{"compound": "hydroxylated monoclinic ZrO₂(-111) surface (4.5 bridging OH/nm²)", "system": "surface Zr atom (bonded to 7 O, and to O of the adsorbate; 1.2 Å below the adsorbate-free surface's top heavy atom) beside the adsorbed product of the step OH* + MeSO3H → O3SMe* + H2O, coverage 0.75 per nm²", "method": "PBEsol ΔSCF on r2SCAN+rVV10 geometries", "remark": "its lab check passed, but had no case like this; the product may have lower forms; less sure for a transition metal in a compound", "Zr 3d5/2 relative binding energy (substrate line set to zero) [eV]": 0.44}